intermetallic LaCu₁₀In [Pmmm, no. 47], neutral copper vacancy (site 1 of 5), 24-atom supercell, referenced to the pure elements / HSE06 (remark: doubtful: it includes the strain energy of another functional's geometry) / formation enthalpy 0.48 eV
potassium indium telluride KInTe₂ [I4/mcm, no. 140], neutral potassium vacancy, 32-atom supercell, referenced to the pure elements / r²SCAN+rVV10 / formation enthalpy 3.26 eV
Fr₂TaSCl₅ [I4mm, no. 107], neutral chlorine self-interstitial, 36-atom supercell, referenced to the pure elements / HSE06 (remark: doubtful: it includes the strain energy of another functional's geometry) / formation enthalpy 2.41 eV
intermetallic Ni₆AuAg₃In₂ [P3m1, no. 156], neutral silver vacancy (site 2 of 3), 36-atom supercell, referenced to the pure elements / r2SCAN / formation enthalpy 1.22 eV